DFT results

HSE06 predicts that MnCoPtAl (space group F-43m) (remark: without LO-TO splitting) has a highest zone-center phonon of 291 cm-1.